RbGeCl3 (Pmn2_1) | LDA (remark: doubtful: it includes the strain energy of another functional's geometry) | total energy with respect to the R-3 structure: -14.17 meV per atom